Relaxed structures from a DFT study of NH2 adsorbed on Rh(111) precovered with 11.9 F per nm²

They can include metastable forms and reference structures, such as a clean host or a free molecule. Learned potentials proposed many of the starting structures, and made any amorphous part.

A slab (F12H2NRh64), relaxed in rev-vdW-DF2 with the first 32 atoms held:
79
Lattice="10.7803 0 0 -5.3901 9.336 0 0 0 22.5" pbc="T T F"
Rh 0 1.556 6
Rh 2.695 1.556 6
Rh 5.39 1.556 6
Rh 8.085 1.556 6
Rh -1.347 3.89 6
Rh 1.347 3.89 6
Rh 4.043 3.89 6
Rh 6.738 3.89 6
Rh -2.695 6.224 6
Rh 0 6.224 6
Rh 2.695 6.224 6
Rh 5.39 6.224 6
Rh -4.043 8.558 6
Rh -1.348 8.558 6
Rh 1.348 8.558 6
Rh 4.043 8.558 6
Rh 1.347 0.778 8.2
Rh 4.043 0.778 8.2
Rh 6.738 0.778 8.2
Rh 9.433 0.778 8.2
Rh 0 3.112 8.2
Rh 2.695 3.112 8.2
Rh 5.39 3.112 8.2
Rh 8.085 3.112 8.2
Rh -1.347 5.446 8.2
Rh 1.347 5.446 8.2
Rh 4.043 5.446 8.2
Rh 6.738 5.446 8.2
Rh -2.695 7.78 8.2
Rh 0 7.78 8.2
Rh 2.695 7.78 8.2
Rh 5.39 7.78 8.2
Rh 0.022 0.024 10.375
Rh 2.708 0.028 10.421
Rh 8.068 0.023 10.376
Rh -1.35 2.342 10.376
Rh 1.366 2.346 10.393
Rh 4.045 2.342 10.369
Rh 6.744 2.334 10.411
Rh -2.676 4.647 10.379
Rh 0.019 4.646 10.365
Rh 2.706 4.67 10.373
Rh 5.423 4.661 10.397
Rh -4.029 7 10.405
Rh -1.349 6.977 10.399
Rh 1.345 6.988 10.394
Rh 4.049 7.015 10.412
Rh -0.014 9.323 10.372
Rh 0.028 1.539 12.506
Rh 5.356 1.523 12.541
Rh 1.367 3.85 12.529
Rh 4.058 3.924 12.496
Rh 0.013 6.237 12.508
Rh -2.715 6.253 12.517
Rh -1.361 8.502 12.522
Rh 1.322 8.543 12.525
Rh -4.057 8.578 12.541
Rh 4.038 8.601 12.493
Rh 7.988 1.503 12.606
Rh -1.352 3.833 12.554
Rh 6.716 3.822 12.565
Rh 2.73 6.266 12.56
Rh 5.341 6.289 12.561
Rh 2.743 1.531 12.818
F -1.379 5.443 14.047
F 6.688 5.505 14.05
F 1.378 5.487 14.062
F 9.072 0.39 14.153
N 4.238 1.419 14.187
F 7.306 2.731 14.24
F -0.653 2.778 14.15
F 4.031 6.671 14.187
F 1.87 2.639 14.275
F 4.194 4.036 14.424
F -1.416 8.176 14.437
F 1.298 8.473 14.43
F -4.222 8.612 14.444
H 4.242 0.537 14.739
H 4.216 2.299 14.742

A slab (F12H2NRh64), relaxed in rev-vdW-DF2 with the first 32 atoms held:
79
Lattice="10.7803 0 0 -5.3901 9.336 0 0 0 22.5" pbc="T T F"
Rh 0 1.556 6
Rh 2.695 1.556 6
Rh 5.39 1.556 6
Rh 8.085 1.556 6
Rh -1.347 3.89 6
Rh 1.347 3.89 6
Rh 4.043 3.89 6
Rh 6.738 3.89 6
Rh -2.695 6.224 6
Rh 0 6.224 6
Rh 2.695 6.224 6
Rh 5.39 6.224 6
Rh -4.043 8.558 6
Rh -1.348 8.558 6
Rh 1.348 8.558 6
Rh 4.043 8.558 6
Rh 1.347 0.778 8.2
Rh 4.043 0.778 8.2
Rh 6.738 0.778 8.2
Rh 9.433 0.778 8.2
Rh 0 3.112 8.2
Rh 2.695 3.112 8.2
Rh 5.39 3.112 8.2
Rh 8.085 3.112 8.2
Rh -1.347 5.446 8.2
Rh 1.347 5.446 8.2
Rh 4.043 5.446 8.2
Rh 6.738 5.446 8.2
Rh -2.695 7.78 8.2
Rh 0 7.78 8.2
Rh 2.695 7.78 8.2
Rh 5.39 7.78 8.2
Rh 8.079 0.012 10.335
Rh 6.733 2.333 10.329
Rh 2.688 0.006 10.407
Rh 5.397 0.008 10.398
Rh 1.318 2.324 10.378
Rh 4.03 2.3 10.39
Rh 9.404 2.324 10.377
Rh 5.39 4.649 10.406
Rh -0.024 4.654 10.367
Rh 2.688 4.667 10.407
Rh 8.067 4.671 10.403
Rh -1.349 6.999 10.397
Rh 1.314 7.016 10.387
Rh 4.024 7.018 10.407
Rh 5.38 9.321 10.407
Rh -4.026 7.013 10.456
Rh -0.002 1.523 12.503
Rh 2.733 1.541 12.548
Rh 5.368 1.548 12.523
Rh 8.067 1.547 12.483
Rh -1.363 3.903 12.493
Rh 1.33 3.882 12.484
Rh 4.041 3.916 12.512
Rh 6.75 3.921 12.534
Rh 2.716 6.209 12.512
Rh 5.333 6.194 12.533
Rh 0.007 6.269 12.538
Rh 1.33 8.545 12.517
Rh -1.31 8.573 12.525
Rh 4.073 8.555 12.543
Rh -2.733 6.248 12.72
Rh -4.037 8.508 12.729
F 6.737 0.765 14.071
F 0.022 3.103 14.058
F 2.816 3.104 14.091
F 5.393 3.152 14.073
F 8.052 3.377 14.119
F 1.407 5.521 14.085
F 2.726 7.748 14.073
F 9.735 0.548 14.151
F 1.708 0.646 14.19
F -1.286 5.765 14.176
N -3.474 7.321 14.226
F 5.066 6.043 14.476
F -1.165 8.644 14.466
H 6.532 6.876 14.763
H -2.715 7.758 14.789

A slab (F12H2NRh64), relaxed in rev-vdW-DF2 with the first 32 atoms held:
79
Lattice="10.7803 0 0 -5.3901 9.336 0 0 0 22.5" pbc="T T F"
Rh 0 1.556 6
Rh 2.695 1.556 6
Rh 5.39 1.556 6
Rh 8.085 1.556 6
Rh -1.347 3.89 6
Rh 1.347 3.89 6
Rh 4.043 3.89 6
Rh 6.738 3.89 6
Rh -2.695 6.224 6
Rh 0 6.224 6
Rh 2.695 6.224 6
Rh 5.39 6.224 6
Rh -4.043 8.558 6
Rh -1.348 8.558 6
Rh 1.348 8.558 6
Rh 4.043 8.558 6
Rh 1.347 0.778 8.2
Rh 4.043 0.778 8.2
Rh 6.738 0.778 8.2
Rh 9.433 0.778 8.2
Rh 0 3.112 8.2
Rh 2.695 3.112 8.2
Rh 5.39 3.112 8.2
Rh 8.085 3.112 8.2
Rh -1.347 5.446 8.2
Rh 1.347 5.446 8.2
Rh 4.043 5.446 8.2
Rh 6.738 5.446 8.2
Rh -2.695 7.78 8.2
Rh 0 7.78 8.2
Rh 2.695 7.78 8.2
Rh 5.39 7.78 8.2
Rh 4.032 7.007 10.328
Rh 8.084 0.007 10.438
Rh 1.342 2.335 10.38
Rh 6.737 2.334 10.392
Rh 9.431 2.324 10.405
Rh 4.061 2.352 10.369
Rh -2.689 4.66 10.397
Rh -0.022 4.671 10.44
Rh 2.677 4.696 10.365
Rh 5.402 4.691 10.361
Rh -1.357 6.984 10.386
Rh 1.341 7.001 10.415
Rh 6.722 6.992 10.375
Rh -2.705 9.316 10.384
Rh -0.002 9.316 10.388
Rh 5.381 9.32 10.401
Rh 0.062 1.541 12.523
Rh 2.713 1.603 12.495
Rh 1.404 3.852 12.522
Rh 4.049 3.898 12.481
Rh 6.707 3.906 12.512
Rh -2.737 6.215 12.512
Rh 2.675 6.187 12.534
Rh 5.402 6.205 12.505
Rh -1.398 8.591 12.534
Rh 1.318 8.559 12.497
Rh 4.059 8.575 12.538
Rh 5.328 1.625 12.568
Rh 8.144 1.59 12.559
Rh -4 8.589 12.552
Rh -0.018 6.144 12.702
Rh -1.311 3.867 12.774
F 6.682 0.848 14.048
F 3.946 5.293 14.082
F -0.061 7.732 14.111
F 2.712 7.773 14.076
F 5.401 7.798 14.061
F 3.992 1.856 14.185
N -0.617 5.028 14.232
F -2.682 8.83 14.176
F 8.724 2.653 14.253
F 0.247 1.34 14.415
F 6.39 3.907 14.391
F -2.907 6.245 14.438
F 1.654 3.785 14.455
H 0.148 4.574 14.776
H -1.376 5.478 14.786

A slab (F12H2NRh64), relaxed in rev-vdW-DF2 with the first 32 atoms held:
79
Lattice="10.7803 0 0 -5.3901 9.336 0 0 0 22.5" pbc="T T F"
Rh 0 1.556 6
Rh 2.695 1.556 6
Rh 5.39 1.556 6
Rh 8.085 1.556 6
Rh -1.347 3.89 6
Rh 1.347 3.89 6
Rh 4.043 3.89 6
Rh 6.738 3.89 6
Rh -2.695 6.224 6
Rh 0 6.224 6
Rh 2.695 6.224 6
Rh 5.39 6.224 6
Rh -4.043 8.558 6
Rh -1.348 8.558 6
Rh 1.348 8.558 6
Rh 4.043 8.558 6
Rh 1.347 0.778 8.2
Rh 4.043 0.778 8.2
Rh 6.738 0.778 8.2
Rh 9.433 0.778 8.2
Rh 0 3.112 8.2
Rh 2.695 3.112 8.2
Rh 5.39 3.112 8.2
Rh 8.085 3.112 8.2
Rh -1.347 5.446 8.2
Rh 1.347 5.446 8.2
Rh 4.043 5.446 8.2
Rh 6.738 5.446 8.2
Rh -2.695 7.78 8.2
Rh 0 7.78 8.2
Rh 2.695 7.78 8.2
Rh 5.39 7.78 8.2
Rh 5.34 0.023 10.402
Rh 8.044 0.024 10.404
Rh 10.739 0.003 10.359
Rh 1.308 2.347 10.383
Rh -1.36 2.359 10.355
Rh 3.998 2.36 10.391
Rh 6.693 2.365 10.402
Rh 2.664 4.696 10.382
Rh 5.374 4.706 10.365
Rh 8.057 4.693 10.406
Rh -1.383 7.014 10.406
Rh 1.319 7 10.355
Rh 4.019 7.037 10.359
Rh 6.694 7.027 10.413
Rh -2.736 9.331 10.365
Rh -0.042 4.692 10.458
Rh -0.004 1.56 12.485
Rh 2.685 1.584 12.496
Rh 8.089 1.569 12.49
Rh 4.014 3.885 12.496
Rh 6.752 3.883 12.535
Rh -2.681 6.216 12.534
Rh 2.69 6.227 12.485
Rh -1.335 8.55 12.535
Rh 1.339 8.549 12.489
Rh 5.422 1.538 12.588
Rh 1.419 3.85 12.561
Rh 5.376 6.191 12.566
Rh -4.021 8.587 12.566
Rh 4.028 8.567 12.576
Rh -1.266 3.877 12.759
Rh 0.052 6.16 12.759
F 9.982 0.556 14.139
F 1.893 0.679 14.148
F 4.405 5.024 14.147
F 3.162 7.416 14.139
F 5.901 7.485 14.133
F 4.581 0.514 14.16
F 8.588 2.693 14.199
F 5.889 2.776 14.16
F 7.3 5.125 14.178
F -2.137 7.453 14.178
F 0.614 7.555 14.198
N -0.628 5.031 14.255
F 1.617 3.743 14.508
H 0.14 4.59 14.806
H -1.37 5.457 14.832

A slab (F12Rh64), relaxed in rev-vdW-DF2 with the first 32 atoms held:
76
Lattice="10.7803 0 0 -5.3901 9.336 0 0 0 22.5" pbc="T T F"
Rh 0 1.556 6
Rh 2.695 1.556 6
Rh 5.39 1.556 6
Rh 8.085 1.556 6
Rh -1.347 3.89 6
Rh 1.347 3.89 6
Rh 4.043 3.89 6
Rh 6.738 3.89 6
Rh -2.695 6.224 6
Rh 0 6.224 6
Rh 2.695 6.224 6
Rh 5.39 6.224 6
Rh -4.043 8.558 6
Rh -1.348 8.558 6
Rh 1.348 8.558 6
Rh 4.043 8.558 6
Rh 1.347 0.778 8.2
Rh 4.043 0.778 8.2
Rh 6.738 0.778 8.2
Rh 9.433 0.778 8.2
Rh 0 3.112 8.2
Rh 2.695 3.112 8.2
Rh 5.39 3.112 8.2
Rh 8.085 3.112 8.2
Rh -1.347 5.446 8.2
Rh 1.347 5.446 8.2
Rh 4.043 5.446 8.2
Rh 6.738 5.446 8.2
Rh -2.695 7.78 8.2
Rh 0 7.78 8.2
Rh 2.695 7.78 8.2
Rh 5.39 7.78 8.2
Rh 4.035 7.006 10.337
Rh 8.106 0.013 10.42
Rh 1.34 2.337 10.387
Rh 4.057 2.347 10.373
Rh 6.737 2.326 10.394
Rh 9.43 2.314 10.393
Rh -0.017 4.658 10.411
Rh 2.669 4.688 10.374
Rh 5.395 4.691 10.367
Rh 8.086 4.66 10.386
Rh -1.355 6.982 10.392
Rh 1.344 7.008 10.421
Rh 6.731 6.991 10.393
Rh -2.72 9.327 10.361
Rh 0.008 9.321 10.398
Rh 5.391 9.309 10.419
Rh 0.046 1.539 12.529
Rh 2.7 1.6 12.499
Rh -1.343 3.884 12.544
Rh 1.326 3.879 12.536
Rh 4.028 3.889 12.492
Rh 6.705 3.902 12.504
Rh -2.695 6.181 12.534
Rh 2.663 6.186 12.535
Rh 5.403 6.205 12.517
Rh 1.28 8.546 12.533
Rh -1.349 8.556 12.517
Rh 5.318 1.611 12.565
Rh 8.152 1.597 12.608
Rh -0.022 6.209 12.564
Rh -3.959 8.593 12.582
Rh 4.046 8.579 12.56
F 6.666 0.803 14.06
F 3.893 5.296 14.079
F 2.663 7.836 14.065
F 5.414 7.756 14.057
F 3.936 1.83 14.179
F 8.813 2.872 14.198
F -2.54 8.682 14.174
F 0.217 1.286 14.41
F 6.295 3.822 14.365
F 1.437 3.865 14.427
F -2.817 6.075 14.417
F 0.045 6.398 14.45
